Simulation summary

Formula & Space group & System & Theory & Lowest optical phonon at the zone centre (negative if imaginary) [cm⁻¹] \\
\hline
CaY2Al9 & R-3m & - & SevenNet-l3i5 (machine-learned potential) & 57.58 \\
Pb3S4Sn & R-3m, No. 166 & pressure: 8 GPa & SG4 & 52.59 \\